{"formula": "WMoS4", "sg": "P-6m2", "xc": "PBEsol+SOC", "conduction-band effective mass [m₀]": 0.53}